{"compound": "ordered Hf0.5Zr0.5Mo", "space_group": "Fm-3m, No. 225", "method": "G0W0@r2SCAN", "G0W0 quasiparticle lifetime of electrons 2 eV above the Fermi level [fs]": 7.0, "electron IMFP at 2 eV (G0W0) [nm]": 4.4, "electron IMFP at 5 eV (G0W0) [nm]": 1.1, "G0W0 hole lifetime at 2 eV [fs]": 2.4, "hot-hole inelastic mean free path λh at 2 eV from one-shot GW [nm]": 0.9}
{"compound": "CeAs", "space_group": "Fm-3m", "method": "DFT (r2SCAN)", "incompressibility [GPa]": 61}
{"compound": "Ti3RhC2", "space_group": "P63/mmc, No. 194", "method": "anisotropic Eliashberg theory in r2SCAN", "anisotropic Eliashberg Tc (r2SCAN, with any spin-orbit correction) [K]": 0.0}
{"compound": "Zr4Se", "space_group": "P2/c, No. 13", "method": "DFT (r2SCAN)", "cell volume per atom [Å^3/atom]": 24}
{"compound": "Ag2MoCl6", "space_group": "R-3", "system": "(11-20) surface", "method": "r2SCAN+rVV10", "surface energy [J/m²]": 0.3}
{"compound": "Ca5CuSi3", "space_group": "P63/mcm, No. 193", "system": "(0001) surface", "method": "DFT (r2SCAN)", "vacuum work function [eV]": 2.7}
{"compound": "Lu6TeO12", "space_group": "R-3, No. 148", "method": "hybrid DFT (HSE06)", "calculated electronic band gap [eV]": 4.5}
{"compound": "VCr8", "space_group": "I4/mmm, No. 139", "method": "DFT (r2SCAN)", "total magnetic moment per atom [Bohr magnetons per atom]": 0.0}
{"compound": "wurtzite MgTe", "method": "Boltzmann equation in the hybrid HSE06", "relative weight of the Wigner coherence term in κ_lat at 300 K (BTE with the HSE06 hybrid functional) [%]": 0.21, "κL anisotropy (max/min) at 300 K from the HSE06 phonon BTE": 1.21, "lowest principal lattice thermal conductivity (LTC) at 300 K from an HSE06 phonon BTE calculation [W/m-K]": 14.22, "HSE06 mean relative line width of the phonon modes at 300 K from the Peierls-Boltzmann equation [%]": 0.94, "orientation-averaged phonon thermal conductivity at 300 K calculated with the HSE06 hybrid functional [W/m-K]": 15.2}
{"compound": "Heusler Ni2MnAl", "system": "(110) surface", "method": "DFT (r2SCAN)", "vacuum work function [eV]": 4.7}
{"compound": "Pd4Au3Ga", "space_group": "P4/mmm, No. 123", "method": "r2SCAN+rVV10", "crystal density [g/cm³]": 14.48, "signed distance to the hull of all other phases (positive above) [meV per atom]": 26, "cohesive energy per atom [eV/atom]": 4.32, "DOS at the Fermi level [per eV per atom]": 0.27}
{"compound": "Na2Se2", "space_group": "P63/mmc", "method": "r2SCAN+rVV10", "rigidity modulus [GPa]": 14, "elastic modulus [GPa]": 36}
{"compound": "FeTa3S6", "space_group": "P6322, No. 182", "method": "rev-vdW-DF2", "cell volume per atom [Å^3/atom]": 16}
{"compound": "NdRhGe3", "space_group": "I4mm, No. 107", "method": "linear response in r2SCAN", "electron-phonon mass enhancement parameter λ": 0.42}
{"compound": "witherite (BaCO3)", "space_group": "Pnma, No. 62", "method": "hybrid DFT (HSE06)", "formation enthalpy [eV/atom]": -2.4, "measured": "formation enthalpy = -1210.9 kJ/mol (witherite, 298 K)"}
{"compound": "Sr3Cu2O5", "space_group": "Immm, No. 71", "method": "r2SCAN+U", "crystal density [g/cm³]": 5.58, "signed distance to the hull of all other phases (positive above) [meV per atom]": 4}
{"compound": "TlPd2Se3", "space_group": "P-3m1, No. 164", "method": "DFT (r2SCAN)", "cell volume per atom [Å^3/atom]": 24}
{"compound": "PbBi2Nb2O9", "space_group": "Cmc21", "method": "DD-r2SCANH with spin-orbit coupling", "energy by which the lowest direct gap exceeds the band gap with the DD-r2SCANH functional [eV]": 0.45}
{"compound": "KAg3Zn2", "space_group": "P6/mmm", "method": "DFT (r2SCAN)", "cell volume per atom [Å^3/atom]": 21}
{"compound": "Y5Pt2O12", "space_group": "C2/m", "method": "DFT (r2SCAN)", "cell volume per atom [Å^3/atom]": 13}
{"compound": "MnP-type RhAs", "method": "r2SCAN+rVV10", "crystal density [g/cm³]": 9.56, "signed distance to the hull of all other phases (positive above) [meV per atom]": 14, "cohesive energy per atom [eV/atom]": 4.98, "DOS at the Fermi level [per eV per atom]": 0.42, "measured": "density = 9.72 g/cm³ (cherepanovite)"}
{"compound": "TaNbW", "space_group": "Fmm2", "method": "r2SCAN+rVV10", "incompressibility [GPa]": 228}
{"compound": "Fe3InSn2", "space_group": "P6/mmm, No. 191", "system": "(20-21) surface", "method": "DFT (r2SCAN)", "surface energy [J/m²]": 1.2}
{"compound": "RbCuHfSe3", "space_group": "P21/m, No. 11", "method": "AMSET without the carriers' screening of phonons (r2SCAN's bands fitted to HSE06's, with spin-orbit coupling)", "ratio of POP to total scattering rate for electrons in the pristine crystal at T = 600 K [%]": 98, "n-type power factor anisotropy at 600 K (AMSET, best-axis peak over worst-axis value at the same doping)": 366.8, "AMSET power factor at 600 K and optimal electron doping along the most favourable axis [μW/(cm K²)]": 14.6, "electrical conductivity at an electron concentration of 10¹⁹ cm⁻³ and 600 K (AMSET) [S/cm]": 9, "AMSET-calculated mobility at 600 K for an electron concentration of 10¹⁹ cm⁻³ [cm²/(V s)]": 6}